Calculated properties

transition-state theory on optB88-vdW//r2SCAN+rVV10 run on W(110) with a (2×1) overlayer of 0.5 ML O in threefold hollow sites, tetrakis(dimethylamido)hafnium adsorbed on a full inhibitor layer of aniline (bound by aniline → C6H6N* + ½ H2; 3.5 per nm²), 1.70 nm² supercell, gas pressure 10 Pa (remark: not checked against measurements; with estimated vibrations) finished: log10 of the equilibrium fractional coverage of the molecular (non-dissociated) precursor state at 250 °C, ignoring its reactions = -8.4
transition-state theory on HSE06-D3(BJ)//r2SCAN+rVV10 run on amorphous HfO2 with 6.7 OH per nm², tris(acetylacetonato)ruthenium adsorbed, 2.39 nm² cell, gas at 10 Pa (remark: not checked against measurements; one patch of a glass that a learned potential made) finished: log10 of the equilibrium fractional coverage of the molecular (non-dissociated) precursor state at 250 °C, ignoring its reactions = -0.3
transition-state theory on optB88-vdW//r2SCAN+rVV10 run on amorphous MoO3 surface bearing 4.1 OH groups per square nanometer, a model of the native oxide on Mo metal, MoCl5 adsorbed on a full inhibitor layer of (dimethylamino)trimethylsilane (bound by SiMe3(NMe2) + H* → SiC3H9* + C2H7N; 2.7 per nm²), less one molecule per cell,, 1.46 nm² supercell, gas pressure 10 Pa (remark: not checked against measurements; one patch of a glass that a learned potential made; with estimated vibrations) finished: log10 of the equilibrium fractional coverage of the molecular (non-dissociated) precursor state at 400 °C, ignoring its reactions = -4.2
transition-state theory on optB88-vdW//r2SCAN+rVV10 run on clean (100)-oriented TiN surface, tricarbonyl(cycloheptatriene)molybdenum adsorbed on a full inhibitor layer of ethanol (bound by EtOH → C2H5O* + ½ H2; 6.7 per nm²), less one molecule per cell,, 1.78 nm² supercell, gas pressure 10 Pa (remark: not checked against measurements; with estimated vibrations) finished: log10 of the equilibrium fractional coverage of the molecular (non-dissociated) precursor state at 250 °C, ignoring its reactions = -6.9
transition-state theory on r2SCAN+rVV10 run on clean Cu(111), tricarbonyl(trimethylenemethane)ruthenium adsorbed on a full inhibitor layer of 1,2,4-triazole (bound by triazole → C2H2N3* + ½ H2; 5.4 per nm²), less one molecule per cell,, 1.48 nm² supercell, gas pressure 10 Pa (remark: not checked against measurements; the inhibitors move aside, over an unknown barrier; with estimated vibrations) finished: log10 of the equilibrium fractional coverage of the molecular (non-dissociated) precursor state at 250 °C, ignoring its reactions = -8.6
transition-state theory on optB88-vdW//r2SCAN+rVV10 run on clean Ru(0001), methanesulfonic acid adsorbed, 1.01 nm² supercell, gas pressure 10 Pa (remark: not checked against measurements; a lower, reacted state exists) finished: log10 of the equilibrium fractional coverage of the molecular (non-dissociated) precursor state at 250 °C, ignoring its reactions = -4.5
transition-state theory on r2SCAN+rVV10 run on Si(100)-(2×1), with one H on each dimer atom, carrying the product of Si-H* + MoO2Cl2 → Si-MoO2Cl* + HCl (with one of its O inserted into a bond of the surface), H2 adsorbed, 1.18 nm² supercell, gas pressure 10 Pa (remark: not checked against measurements; a structure isn't fully relaxed; the precursor's own reaction is doubtful) finished: log10 of the equilibrium fractional coverage of the molecular (non-dissociated) precursor state at 250 °C, ignoring its reactions = -9.1
transition-state theory on optB88-vdW//r2SCAN+rVV10 run on methylated amorphous SiO2 (a model of SiOCH), with 2.8 Si-CH3 and 1.4 OH per nm², carrying the product of Mo(CO)6 → Mo(CO)5* + CO, H2 adsorbed, 1.45 nm² supercell, gas pressure 10 Pa (remark: not checked against measurements; one patch of a glass that a learned potential made; the slab may have a lower form) finished: log10 of the equilibrium fractional coverage of the molecular (non-dissociated) precursor state at 250 °C, ignoring its reactions = -6.7
transition-state theory on r2SCAN+rVV10 run on Mo(110) with a (2×1) overlayer of 0.5 ML O in threefold hollow sites, tricarbonyl(trimethylenemethane)ruthenium adsorbed on a full inhibitor layer of aniline (bound by aniline → C6H6N* + ½ H2; 3.9 per nm²), 1.82 nm² supercell, gas pressure 10 Pa (remark: not checked against measurements; with estimated vibrations) finished: log10 of the equilibrium fractional coverage of the molecular (non-dissociated) precursor state at 250 °C, ignoring its reactions = -10.0